r²SCAN run on Y2Mn3OsSi4 in P-4m2 finished: E_form = -0.70 eV per atom
PET-OMAD-S (machine-learned potential) run on LaZnAlGaSn in P4mm, No. 99 finished: E_form = -0.36 eV per atom
WC run on CsRbLi₄As₂ in Pmm2, No. 25 finished: E_form = -0.65 eV per atom
r²SCAN run on MgCuMo₂O₈ in P2, No. 3 finished: E_form = -2.10 eV per atom
GGA-PBEsol run on CoPt₆Ni in P4/mmm, No. 123 finished: E_form = -0.07 eV per atom
r²SCAN run on NaAg₂TlSe₂ in P-3m1, No. 164 finished: E_form = -0.51 eV per atom
WC run on MgZrPd2 in Fm-3m finished: E_form = -0.70 eV per atom
r²SCAN+rVV10 run on Y₂Ni₃SnGe₄ in P-4m2, No. 115 finished: E_form = -0.59 eV per atom
rev-vdW-DF2 run on Ru₂O₂BrF₃ in C2, No. 5 finished: E_form = -1.34 eV per atom
SevenNet-0 (machine-learned potential) run on Zr3PbO in Cmcm finished: E_form = -1.11 eV per atom
HSE run on WCu₈ in I4/mmm, No. 139 (remark: doubtful: it includes the strain energy of another functional's geometry) finished: E_form = 0.26 eV per atom
MS-B86bl run on MnCdAl₂ in I4/mmm, No. 139 (remark: doubtful: it includes the strain energy of another functional's geometry) finished: E_form = -0.02 eV per atom